r2SCAN+rVV10 predicts that Cs$_{5}$K$_{3}$I$_{8}$ [R$\bar{3}$m] has an occupation n_5p per Cs atom of 6.0, a VBM-referenced center of mass of the occupied Cs 5p partial DOS of -6.89 eV, an occupation n_3p per K atom of 6.0, a VBM-referenced center of mass of the occupied K 3p partial DOS of -12.33 eV, an occupation n_5p per I atom of 5.8 and a VBM-referenced center of mass of the occupied I 5p partial DOS of -0.44 eV.